Calculated properties

orthorhombic CuGePSe (space group Pca21)
functional: DFT-r2SCAN
D_calc: 5.04 g/cm^3
ΔE vs. competing phases: 4 meV/atom
cohesive energy: 3.64 eV per atom

Gd16ScAl15O47 (space group P1)
functional: DFT-r2SCAN
largest local moment: 6.89 μB
μ_0M: 0.00 T
min(E_non-FM) − E_FM: -3 meV per magnetic atom

monoclinic PbGe7O16 (space group C2), spin-unpolarized
functional: DFT-HSE06
volume per atom: 16.3 Å³ per atom

trigonal PbAl2Si2O8 (space group P-3)
functional: DFT-r2SCAN
D_calc: 4.11 g/cm^3
ΔE vs. competing phases: -7 meV/atom
cohesive energy: 6.13 eV per atom
experiment: PbAl2Si2O8 (triclinic lead feldspar): density = 4.093 g/cm³

monoclinic cadmium zinc niobium oxide (Cd3ZnNb4O14) (space group C2)
functional: DFT-PBEsol
heat of formation: -2.14 eV per atom

triclinic magnesium niobium oxide (Mg5Nb4O15) (space group P1)
functional: DFT-r2SCAN
bulk modulus B_0: 165 GPa

trigonal Zn2GaSbN4 (space group P-3m1)
functional: r2SCAN+rVV10
D_calc: 7.02 g/cm^3
ΔE vs. competing phases: 220 meV/atom
cohesive energy: 3.55 eV per atom

orthorhombic strontium scandium aluminum oxide (SrScAlO4) (space group Pnma)
functional: DFT-HSE06
electronic contribution to the dielectric constant: 3.67
lowest optical phonon frequency ω_opt(Γ): 98 cm⁻¹
highest zone-centre phonon wavenumber with the longitudinal-optical (LO) correction: 754 cm⁻¹

rhombohedral Li2Ga2TiGeO8 (space group R3), point defect H(i)
functional: derived from HSE06, and from the study of a defect (r2SCAN, against HSE06's band edges)
formation energy of H⁺ with the Fermi level at the H donor level: 2.00 eV

trigonal calcium copper selenide (CaCu2Se2) (space group P-3m1), (01-11) facet
functional: DFT-r2SCAN
ionization potential (IP): 4.09 eV

tetragonal barium tantalum oxide (Ba4Ta7O15) (space group P4/mmm)
functional: DFT-r2SCAN
shear elastic modulus: 115 GPa
Young's modulus: 291 GPa

orthorhombic palladium gold mercury antimonide (Pd4Au2Hg2Sb) (space group Cmmm), (150) facet
functional: DFT-r2SCAN
surface energy σ: 0.73 J/m2